Mn4Rh4CoIr3Si4 in P-43m by r2SCAN+rVV10 (remark: doubtful: it includes the strain energy of another functional's geometry) → formation energy from the elements -0.66 eV atom⁻¹
LiBaAlF6 in #149 by DFT-PBEsol → formation energy from the elements -3.60 eV atom⁻¹
Mg2Sc3Cu in P4/mmm by DFT-PBEsol → formation energy from the elements -0.10 eV atom⁻¹
SrYAu2Al2 in #31 by DFT-PBEsol → formation energy from the elements -0.70 eV atom⁻¹
Sr4O2TeSe in #38 by DFT (LDA) (remark: doubtful: it includes the strain energy of another functional's geometry) → formation energy from the elements -2.37 eV atom⁻¹
CaSn2 in R-3m by DFT (LDA) (remark: doubtful: it includes the strain energy of another functional's geometry) → formation energy from the elements -0.51 eV atom⁻¹
LaLu5N6 in #12 by DFT-PBEsol → formation energy from the elements -1.77 eV atom⁻¹
La4Zr3TiSi4 in I-42m by DFT (r2SCAN) → formation energy from the elements -0.63 eV atom⁻¹
BiTe2Br4 in #2, free-standing 2D crystal, 1L nanosheet by rVV10 → formation energy from the elements -0.56 eV atom⁻¹
Hf5TiNbN7 in R3m by DFT (LDA) (remark: doubtful: it includes the strain energy of another functional's geometry) → formation energy from the elements -2.08 eV atom⁻¹
ordered Sr0.5Ca1.5RuGa in #8 by r2SCAN+D3(BJ)-ATM (remark: doubtful: it includes the strain energy of another functional's geometry) → formation energy from the elements -0.22 eV atom⁻¹
Tl2MnSnBr6 in #148 by PET-OMat-S (machine-learned potential) → formation energy from the elements -0.96 eV atom⁻¹